Computed values

compound  symmetry  case  method  remark  result
a single Bi adatom on Nb(110)  -  -  GGA-PBEsol  the same calculation in r2SCAN+rVV10 missed its lab check on metal adatoms  adatom binding energy relative to the free atom (negative = bound) -4.303 eV
amorphous In-Ga-Zn-O (In:Ga:Zn = 2:1:2)  -  In atom (bonded to 5 O at 2.04 to 2.19 Å), pristine, quenched model 7  HSE06 on r2SCAN geometries  such values missed their lab check, which had only other elements; a learned potential made the glass  quadrupole coupling constant C_Q of ¹¹⁵In 198 MHz
o-HfO2  Pca2_1  (C_O + C_O) complex, charge +1, spin 1/2, on the O site with 4 Hf at a mean 2.18 Å and the O site with 4 Hf at a mean 2.18 Å, about C1 symmetry, nucleus: O with 4 Hf at 2.11 to 2.33 Å, 3.48 Å from the atom with the most spin  PBEsol on HSE06 geometries  the electron may be partly the host's own  isotropic hyperfine interaction with the oxygen-17 nucleus -11.3 MHz; anisotropic part b of the ¹⁷O hyperfine interaction (A∥ = a_iso + 2b) -3.71 MHz; ¹⁷O C_Q -1.26 MHz; atomic spin population (Voronoi partitioning) 0.030 electrons
the reaction Si3H8* → SiH3SiH2* + SiH3* on Si-terminated IrSi(011) (axes b < a < c) precovered with 5.1 F per nm²  -  1.57 nm² cell  optB88-vdW//rev-vdW-DF2  the same calculation in rev-vdW-DF2 missed its lab check on clean surfaces' barriers; the surface itself rearranges; any barrier to entering the layer is left out; only an estimate, as no saddle converged; further bonds break past the saddle  apparent activation energy relative to the gas-phase reactant -0.53 eV
the reaction cyclo[CCH2CH2CHCHCH2CHCH]* + O* → cyclo[CCH2CH2CHCCH2CHCH]* + OH* on Rh(100)  -  -  r2SCAN+rVV10//rev-vdW-DF2  not checked against measurements  reaction energy at infinite separation of the adsorbed species -0.26 eV
a-InZnO (In:Zn = 1:2)  -  O atom (neighbours Zn at 1.95 Å (which has 4 O), In at 2.09 Å (6 O), Zn at 2.18 Å (5 O), In at 2.19 Å (5 O)), quenched sample no. 4, free of defects, convolved with a 1 eV broadening function, energies calibrated on the observed peak of ZnO  LAK with a full core hole on r2SCAN geometries  such values missed their lab check; a learned potential made the glass  oxygen K-edge XAS onset (0.25 Mb cross-section threshold) 531.47 eV; O K-edge XAS intensity-weighted average energy (IWAE, 528–548 eV) 538.50 eV; energy of the 1st of 2 peaks in the oxygen K-edge X-ray absorption spectrum 533.4 eV; O K-edge absorption peak energy (2nd of 2 peaks) 536.2 eV
amorphous In-Ga-Zn-O (In:Ga:Zn = 1:1:4)  -  Zn atom (bonded to 4 O; 3.74 Å from the defect) at an O vacancy (charge 0; the missing O was bonded to 4 Zn; nearest metals Zn at 1.6 Å, Zn at 1.7 Å, Zn at 1.8 Å, Zn at 1.8 Å and Ga at 3.5 Å)  r2SCAN meta-GGA  such values missed their lab check; a learned potential made the glass  ⁶⁷Zn quadrupolar coupling constant C_Q -16.3 MHz; quadrupole asymmetry parameter η 0.88
reaction Ru(EtCp)2* → Ru(EtCp)* + (EtCp)* on Al-terminated RuAl(100) precovered with 6.2 CH3 per nm²  -  A = 1.61 nm²  rev-vdW-DF2  this method missed its lab check on clean surfaces' barriers; only an estimate, as no saddle converged  activation energy from the adsorbed reactant 2.73 eV; apparent activation energy relative to the gas-phase reactant 1.95 eV